- gas-phase reaction Fe(Me-amd)2 + H2O → Fe(OH)(Me-amd) + HMe-amd, Me-amd: N,N'-dimethylacetamidinato: ωB97M(2)//PBE0-D3(BJ) (remark: not checked against measurements; a ground state's spin is unsure) reaction enthalpy at 298 K 37.9 kJ/mol
- gas-phase reaction Zr(OiPr)4 + NH3 → Zr(NH2)(OiPr)3 + iPrOH: ωB97M(2)//PBE0-D3(BJ) (remark: not checked against measurements) reaction enthalpy at 298 K 82.3 kJ/mol
- the gas-phase reaction AlHMe2 + H2O → AlMe2(OH) + H2: r2SCAN-D4//PBE0-D3(BJ) (remark: not checked against measurements) reaction enthalpy at 298 K -137.6 kJ/mol
- the gas-phase reaction ZnCl(NHEt) → ZnHCl + HN=CHMe: r2SCAN-D4//PBE0-D3(BJ) (remark: not checked against measurements) reaction enthalpy at 298 K 92.0 kJ/mol
- vapor-phase conversion of NbBr5 and Al(CH3)3 into Nb(CH3)Br4 and Al(CH3)2Br by exchange of ligands: PW6B95-D3(BJ)//ωB97X-D3(BJ) (remark: not checked against measurements) reaction enthalpy at 298 K -43.5 kJ/mol
- gas-phase reaction WF6 + HCl → WClF5 + HF: PBE0-D3(BJ)//ωB97X-D3(BJ) (remark: the same calculation in ωB97M-V missed its lab check on transition metals' reaction enthalpies) reaction enthalpy at 298 K 33.4 kJ/mol
- gas-phase reaction Ba(OEt)2 → BaH(OEt) + MeCHO: PBE0-D3(BJ) (remark: not checked against measurements) reaction enthalpy at 298 K 233.5 kJ/mol, reaction entropy at 298 K and 1 bar 168 J/(mol K)
- gas-phase reaction HfCl3(NHtBu) → HfCl3(NH2) + Me2C=CH2: r2SCAN-D4//PBE0-D3(BJ) (remark: not checked against measurements) reaction enthalpy at 298 K 73.7 kJ/mol
- gas-phase reaction Rh(CH2CHCH2)3 → Rh(CH2CHCH2) + CH2CHCH2CH2CHCH2: ωB97M(2)//PBE0-D3(BJ) (remark: not checked against measurements) reaction enthalpy at 298 K 251.9 kJ/mol
- gas-phase ligand exchange Al(CH3CH(CH3)O)(CH3)2 + Zn(C2H5)2 → Al(CH3CH(CH3)O)(C2H5)(CH3) + Zn(C2H5)(CH3): PW6B95-D3(BJ)//ωB97X-D3(BJ) (remark: not checked against measurements) reaction enthalpy at 298 K -2.0 kJ/mol
- gas-phase reaction CpH → Cp + H: optB88-vdW//PBE0-D3(BJ) reaction enthalpy at 298 K 337.3 kJ/mol
- gas-phase reaction PtO2 → Pt + O2: rev-vdW-DF2//PBE0-D3(BJ) (remark: not checked against measurements; spin-orbit coupling is treated only roughly; a ground state's spin is unsure) reaction enthalpy at 298 K 394.0 kJ/mol
- gas-phase reaction HfI4 + Si(NH2)(OSiH3)3 → Hf(NHSi(OSiH3)3)I3 + HI, second reactant: a molecular model of an amino group on oxide; surface modeled: silicon oxynitride: r2SCAN-D4//ωB97X-D3(BJ) (remark: not checked against measurements; the pair has a much lower bound form, so the molecule may stay on the site instead; the new group bends back onto the metal, which a surface may not allow) reaction enthalpy at 298 K 18.8 kJ/mol
- gas-phase reaction Si(CH3)3(OC(CF3)(CHC(CF3)(O))) → Hhfac + Si(CH2)(CH3)2, Hhfac: hexafluoroacetylacetone (enol): CCSD(T)//PBE0-D3(BJ) (remark: not checked against measurements) reaction enthalpy at 298 K 294.6 kJ/mol
- the gas-phase reaction CH2CHCHCCH2 → CH2CCHCCH + H2: PBE0-D3(BJ) (remark: not checked against measurements) reaction enthalpy at 298 K 206.4 kJ/mol, reaction entropy at 298 K and 1 bar 125 J/(mol K)
- gas-phase reaction ZnMe(nPr) → ZnHMe + propene: r2SCAN-D4//PBE0-D3(BJ) (remark: not checked against measurements) reaction enthalpy at 298 K 95.3 kJ/mol